Computed values

The (112) surface of SrPtIn4 [Cmcm] (ending in In over Pt) was studied in r2SCAN, where its outer atoms move out from slab middle (In) equals 0.07 Å. Within r2SCAN, a randomly mixed alloy of RhGa0.267In0.733 [Pm-3m] is found to have a volume of 15.7 Å³ per atom. an YTiRuSi2(001) slab [I-4m2] (half a plane of Y termination above Si) was studied in r2SCAN, where its work function equals 2.61 eV. Within r2SCAN, a LaRu2GeP(001) slab [I4mm] (Ge termination above 2 Ru) is found to have a work function of 4.85 eV. Ca on Ge's site in CaGeO3 [I41/a] (site 4b at 0 0.25 0.62) was studied in r²SCAN with HSE06 band edges (remark: further charges may be stable), where its zero phonon line (electron capture at charge -1) equals 2.88 eV, its relaxation energy (electron capture at charge -1) equals 1.44 eV, its mean phonon energy (electron capture at charge -1) equals 57 meV, its lower bound on the Huang Rhys factor (electron capture at charge -1) equals 25.3, its classical barrier to nonradiative capture (electron capture at charge -1) equals 0.36 eV and its emission peak if radiative (electron capture at charge -1) equals 1.44 eV. A hydrogen–vacancy defect pair (H_i–V_Se) in zinc-blende ZnSe [F-43m] was studied in HSE06 (remark: shallow levels aren't counted), where its highest stable charge equals 1 e and its lowest stable charge equals -1 e. Within r2SCAN, the (11-21) surface of HfCoGa [P-62m] (ending in 2 Co over 2 Hf and, on the other side, ending in Co over Ga) is found to have a mean surface energy of 2.01 J/m² and a mean tensile surface stress averaged over directions of 1.7 N/m. Within r²SCAN+rVV10 with HSE06 band edges, an oxygen atom occupying a chlorine lattice site (OCl) in Mg2BrCl3 [R-3m] is found to have a unpaired electrons (charge +1) of 0.00, a unpaired electrons (charge 0) of 1 and a unpaired electrons (charge -1) of 0.00.